First-principles data

| Compound | Space group | Theory | Remark | Computed band gap [eV] |
|---|---|---|---|---|
| BaVO2H | #123 | HSE06 | doubtful | 1.15 |